Simulation summary

| Crystal | Space group | Theory | Result |
|---|---|---|---|
| palladium disulfide | Pnnm | r2SCAN | ε<sub>2</sub> at 3 eV excluding the intraband (Drude) term 9.7; ε<sub>2</sub> at 5 eV excluding the intraband (Drude) term 4.2 |
| C3 P3 Ta4 Ti2 | C2/c | r2SCAN | average QTAIM atomic volume of Ti 8.7 Å^3; average QTAIM atomic volume of Ta 12.0 Å^3; average QTAIM atomic volume of C 12.2 Å^3; average QTAIM atomic volume of P 18.6 Å^3 |
| C4 K3 N4 O2 Tc1 | P-1 | r2SCAN | energy above the hull (EAH) 194 meV atom⁻¹; cohesive energy (E<sub>coh</sub>) 5.16 eV atom⁻¹; crystallographic density D<sub>x</sub> 2.18 g/cm^3 |
| Ca3 In3 Rh2 | P-62m | r2SCAN | optical absorption per unit volume of a small spherical particle in water between 400 and 700 nm 23 μm²/μm³; optical absorption per unit volume of a small spherical particle in water between 700 and 1350 nm 6.6 μm²/μm³ |
| K2 Na1 O3 Tl1 | P2<sub>1</sub>/c | r2SCAN | calculated band gap E<sub>g</sub> 1.72 eV |
| C<sub>4</sub>H<sub>16</sub>I<sub>4</sub>N<sub>2</sub>O<sub>2</sub>Sn | P2<sub>1</sub>/c | r2SCAN+rVV10 | V<sub>zz</sub>(O) -17.2 ×10²¹ V/m²; EFG asymmetry parameter η at the O site 0.83; magnitude of the O quadrupole coupling constant 10.7 MHz; O NQR frequency ν<sub>NQR</sub> (highest line) 2.90 MHz |
| As1 Ga3 Se3 | Cm | r2SCAN+rVV10 | energy separation between the two highest valence bands 0.77 eV |
| In1 La1 Pd2 | P6<sub>3</sub>/mmc | r2SCAN | ε<sub>2</sub> at 0.5 eV excluding the intraband (Drude) term 72; ε<sub>2</sub> at 0.75 eV excluding the intraband (Drude) term 34; ε<sub>2</sub> at 1 eV excluding the intraband (Drude) term 20; ε<sub>2</sub> at 1.25 eV excluding the intraband (Drude) term 14; ε<sub>2</sub> at 1.5 eV excluding the intraband (Drude) term 13; ε<sub>2</sub> at 2 eV excluding the intraband (Drude) term 5.9 |
| B3 Eu4 Li1 N6 | Im-3m | r2SCAN+U | average spin moment m<sub>s</sub> per Eu site including the moments it induces 6.99 μ_B |
| Mg2NbPt9 | P4/mmm | r2SCAN | shear modulus 99.3 GPa; E-modulus 260 GPa; ν 0.31; crystallographic density D<sub>x</sub> 17.2 g/cm^3; bulk modulus 224 GPa; universal anisotropy index A^U 0.28 |
| Cd3SeF4 | Cc | r2SCAN | effective mass of holes at 2° to the a-axis 3.5 m_e; hole effective mass at 2 degrees from the direction perpendicular to the ab plane 5.6 m_e; effective mass of holes in the b direction 6.1 m_e |
| Ir1 La3 Ni3 | Cmcm | r2SCAN | color coordinate L* 80; colour parameter a* 0.00; yellowness (b*) 2; chroma (C*<sub>ab</sub>) 2 |
| Hf2 Nb1 Si2 | P4/mbm | r2SCAN | elastic constant C<sub>11</sub> 343 GPa; elastic constant C<sub>12</sub> 87.4 GPa; elastic constant C<sub>13</sub> 103 GPa; elastic constant C<sub>33</sub> 252 GPa; elastic constant C<sub>44</sub> 135 GPa; elastic constant C<sub>66</sub> 113 GPa |
| CaSc(BO3)2 | R-3 | r2SCAN | closest B–O contact distance 1.37 Å; closest Sc–O contact distance 2.11 Å; closest Ca–O contact distance 2.38 Å |
| Rh1 Si3 Y1 | Cmmm | r2SCAN | optical absorption per unit volume of a small spherical particle in water between 400 and 700 nm 14 μm²/μm³; optical absorption per unit volume of a small spherical particle in water between 700 and 1350 nm 7.9 μm²/μm³ |
| ordered Rb<sub>0.5</sub>Na<sub>1.5</sub>AgSb | Pm | r2SCAN+rVV10 shifted to the HSE06 gap | calculated absorption threshold measured from the band-gap energy 0.40 eV; energy at which direct absorption first reaches 10 per micrometre 1.70 eV; direct absorption coefficient at 589 nm 25 per μm; ideal solar cell efficiency for a 0.5 μm thick absorber with direct absorption only 21.1 % |